Calculated properties

At the r2SCAN+rVV10 level, WMoO5 (space group P2_1, monoclinic) shows a largest local moment of 0.23 μ_B, a μ_0M_s of 0.00 T and an abs(P(EF)) of 0.00 %.
At the r2SCAN meta-GGA level, WCuSi (space group P4/nmm, tetragonal) shows an E_f of -0.10 eV per atom.
At the r2SCAN meta-GGA level, TiMoMn2 (space group Fm-3m) shows a V/N of 13.0 Å³/atom.
At the r2SCAN+U+rVV10 level, Ta2MoO7 (space group Cm, monoclinic) shows a crystal density of 6.91 g/cm³ and a signed distance to the hull of all other phases (positive above) of 89 meV per atom.
According to G0W0 with spin-orbit coupling, TeS4O14 (space group P21/c) has a calculated band gap of 6.46 eV.
According to r2SCAN+rVV10, Co2GeTe5 (space group P6_3/mmc, hexagonal) (remark: the magnetic order is undecided) has a magnetic moment per atom of 0.00 Bohr magnetons per atom.
At the r2SCAN meta-GGA level, Ti2NbAl2 (space group P2_1/m, monoclinic) shows an E_f of -0.36 eV per atom.
According to r2SCAN meta-GGA, Cs5KAsI3 (space group P4/nmm, tetragonal) has a crystal density of 4.24 g/cm³, a signed distance to the hull of all other phases (positive above) of 27 meV per atom and a crystal binding energy relative to isolated atoms of 2.31 eV per atom.
At the r2SCAN meta-GGA level, NaOsO3 (space group Pnma, orthorhombic) shows a magnetic moment per atom of 0.00 Bohr magnetons per atom.
According to r2SCAN meta-GGA, MgHf2TaN5 (space group P1) (no spin) has a calculated band gap of 1.43 eV.
At the r2SCAN meta-GGA level, InAlO (space group P3) shows a crystal density of 5.41 g/cm³, a signed distance to the hull of all other phases (positive above) of 91 meV per atom, a crystal binding energy relative to isolated atoms of 4.69 eV per atom and an electronic DOS g(EF) of 0.20 per eV per atom.
At the r2SCAN+rVV10 level, PtIrBr7 (space group Fddd, orthorhombic) shows a V/N of 27.0 Å³/atom.
According to r2SCAN+U, NiInGaO4 (space group P4122) has a crystal density of 6.48 g/cm³.
According to r2SCAN meta-GGA, NaMoRe2O6 (space group P-1) has a largest local moment of 0.77 μ_B, an abs(P(EF)) of 0.00 % and an E(lowest non-FM order) − E(FM) of -18 meV per magnetic atom.
At the r2SCAN+U level, a (100)-oriented KAgNiF6 surface (space group F-43m, cubic) shows a surface formation energy of 0.53 J/m2.
According to r2SCAN meta-GGA, YVO4 (space group Cmc21) has an E_f of -3.11 eV per atom.
According to evGW0, As2O3 (space group Pna21) has a calculated band gap of 6.39 eV. As measured, As2O3 (phase not stated) has a band gap of 4.0 eV (approximate value).
According to r2SCAN meta-GGA, Cr3S4 (space group Fd-3m) has an E_f of -1.00 eV per atom. When Cr3S4 (brezinaite, C2/m) is measured, the formation enthalpy is -599.2 kJ/mol (298.15 K).
According to r2SCAN+rVV10, InNbTe3 (space group P4/nmm) (remark: the magnetic order is undecided) has a magnetic moment per atom of 0.00 Bohr magnetons per atom.
At the r2SCAN meta-GGA level, a (111)-oriented MnCu4Sn surface (space group F-43m, cubic) shows a surface formation energy of 1.40 J/m2.
At the r2SCAN meta-GGA level, MgAlGeN3 (space group P2_1, monoclinic) shows a calculated Eg^dir of 3.66 eV.
According to r2SCAN meta-GGA, Fe7GaAl4 (space group P-3m1, trigonal) has an E_f of -0.17 eV per atom.
At the r2SCAN+rVV10 level, LaYGa2O6 (space group C2/c, monoclinic) shows a crystal density of 5.57 g/cm³, a signed distance to the hull of all other phases (positive above) of 41 meV per atom and a crystal binding energy relative to isolated atoms of 6.20 eV per atom.
According to r2SCAN meta-GGA, NbGe6 (space group P6/mmm) has a crystal density of 6.55 g/cm³, a signed distance to the hull of all other phases (positive above) of 430 meV per atom, a crystal binding energy relative to isolated atoms of 3.95 eV per atom and an electronic DOS g(EF) of 0.46 per eV per atom.
According to r2SCAN meta-GGA, CuSc3O6 (space group P-1, triclinic) has a crystal density of 4.52 g/cm³, a signed distance to the hull of all other phases (positive above) of 36 meV per atom and a crystal binding energy relative to isolated atoms of 6.32 eV per atom.
At the r2SCAN+rVV10 level, KCrSe2 (space group Fd-3m, cubic) shows a V/N of 22.8 Å³/atom.
At the r2SCAN+rVV10 level, the (110) surface of Cs4SnTe4 (space group I-42m) shows a surface formation energy of 0.26 J/m2.
According to DFT (PBEsol), Cr3Be3C (space group Fd-3m, cubic) has an E_f of -0.21 eV per atom.
According to r2SCAN+rVV10, the (103) surface of AuAs2P (space group I-42d) has a vacuum work function of 4.95 eV.
According to r2SCAN+rVV10, Ga2SiS5 (space group P2_1, monoclinic) has a calculated Eg^dir of 2.84 eV.
At the r2SCAN meta-GGA level, GeNbO4 (space group P1, triclinic) (non-spin-polarized) shows a calculated band gap of 1.92 eV.
At the r2SCAN meta-GGA level, CoTeO4 (space group P2_1/c, monoclinic) shows a largest local moment of 2.57 μ_B, a μ_0M_s of 0.00 T and an E(lowest non-FM order) − E(FM) of -24 meV per magnetic atom.